Calculated properties

Compound, System, Theory, Remark, Mean energy of the lowest majority-spin Ta d level in the conduction band (above the valence band edge) [eV], Bottom of the lowest majority-spin Ta d level in the conduction band (above the valence band edge) [eV], Top of the lowest majority-spin Ta d level in the conduction band (above the valence band edge) [eV], Filling fraction of the lowest majority-spin Ta d level resonant with the conduction band [%], Share on Ta of the lowest majority-spin Ta d level in the conduction band [%]
"monoclinic β polymorph of Ga2O3 (C2/m) with Ga-site Ta doping (site fraction 4.17%, dopant density 1.6×10²¹/cm³)", "neutral dopant in a periodic supercell, site coordinated by 6 O, undoped r2SCAN lattice parameters, without SOC", TASK on r2SCAN geometries, "not checked against measurements; dopant states pin the Fermi level, so the carrier count is an estimate", 5.38, 5.24, 5.59, 13, 73